DFT results

PBEsol gives the (11-20) surface plane of HgCdTe2 (P3m1) (t_film = 4.6 Å) an ionization energy of 5.37 eV.
PBEsol gives the (010) surface of In3Al2P2As3 (Cm) (4.1 Å film) an ionization energy of 5.45 eV.